Calculated properties

compound & symmetry & method & ΔE$_f$ [eV atom⁻¹] \\
\hline
Ta3Mg & Pm-3n & vdW-DF-C09 & 0.37 \\